Computed values

GGA-PBE run on ordered NbAs₀.₂₅P₀.₇₅ [Cc], Cc order with 50% unlike pairs finished: density = 6.817 g/cm³, mean distance to the nearest neighbour = 2.550 Å, lattice constant a = 9.558 Å, lattice constant b = 9.558 Å, lattice constant c = 6.231 Å, β of the conventional cell = 112.6 °
GGA-PBEsol run on ordered InSb₀.₈As₀.₂ [Imm2] (remark: doubtful: it includes the strain energy of another functional's geometry) finished: formation energy = -0.08 eV/atom
r2SCAN meta-GGA run on D019 Ti3Ga [P63/mmc], -1.5% uniaxial strain along [11-20] finished: energy relative to the unstrained cell = 1.453 meV/atom, uniaxial stress, positive in tension = -2.100 GPa
rev-vdW-DF2 run on Sn2Ge2SSe2Te [Pm], at 4.5 GPa finished: longest distance from Se to its first shell of neighbours = 2.799 Å, change in volume = -10.47 %